Computed values

TaS (P6$_{3}$/mmc, #194) / PBEsol+SOC / theoretical band gap: 0.00 eV
thortveitite-type In2Ge2O7 (C2/m), +3.6% shear strain between [100] and [010] / MACE-MPA-0 (machine-learned potential) / lowest optical phonon at the zone centre (negative if imaginary): -35.52 cm⁻¹
Hf$_{3}$C$_{2}$O (P$\bar{3}$m1, #164) / r2SCAN (remark: without LO-TO splitting) / top optical phonon: 631 cm-1
anti-CdI2-type Ti$_{2}$O, uniaxial strain ∥ [1$\bar{1}$00]: +2%, transverse dimensions constant / SevenNet-l3i5 (machine-learned potential) / energy relative to the unstrained cell: 5.010 meV/atom / uniaxial stress, positive in tension: 6.437 GPa
Fe$_{2}$Bi$_{2}$O$_{7}$ (C2/m, #12) / HSE06 (remark: doubtful) / energy of formation: -1.01 eV/atom
Sc$_{3}$InN$_{4}$ (Cmmm, #65) / r2SCAN / lattice constant a: 6.404 Å / lattice constant b: 9.132 Å / lattice constant c: 3.223 Å / density: 5.386 g/cm³ / mean distance to the nearest neighbour: 2.251 Å / shortest distance from N to its first shell of neighbours: 2.227 Å
HfTa$_{3}$Ga$_{2}$N$_{2}$ (P3m1, #156) / PBEsol / energy of formation: -0.83 eV/atom
hcp Ir (P6$_{3}$/mmc, #194), (11$\bar{2}$0) in-plane biaxial strain of +3.6% / PBEsol+SOC (remark: without LO-TO splitting) / top optical phonon: 157 cm-1
RbKZn2P2 (P-3m1) / TASK / hole mass (harmonic mean over directions): 0.258 m_e
V$_{5}$RuSi$_{2}$ (P$\bar{4}$m2, #115) / r2SCAN / phonon-limited resistivity at 300 K: 50.0 μΩ cm
Rb$_{2}$CaCl$_{2}$I$_{2}$ (I4/mmm, #139), under an applied pressure of 1.5 GPa / PBEsol / lowest optical phonon at the zone centre (negative if imaginary): 32.76 cm⁻¹ / mean electronic relative permittivity: 3.192 / long-wavelength refractive index (mean over directions): 1.787 / birefringence (extraordinary less ordinary index): 0.049
YRhP (P-62m) / vdW-DF-cx / density of states within about 0.2 eV of the Fermi level: 0.709 states/eV per atom